| formula | case | functional | remark | smallest bonded Mo–N distance [Å] | maximum Mo–N bond length [Å] | bond length between adsorbate Mo and surface Ru [Å] | height above the topmost non-hydrogen atom of the adsorbate-free surface [Å] |
|---|---|---|---|---|---|---|---|
| Ru(0001) with 1 ML of H in fcc sites | Mo atom (in C8H25MoN4; bonded to 4 N, and to Ru of the surface) of reacted Mo(NMe2)4 (turned into C8H25MoN4 (with H from the slab, on Ru)), coverage 0.99 per nm² | r²SCAN+rVV10 | other products may be lower | 1.96 | 2.44 | 2.31 | 3.0 |